Q: What does r2SCAN+U give for Tl3Cu2F7 [I4/mmm]?
A: The largest spin moment within a sphere is 0.79 μB.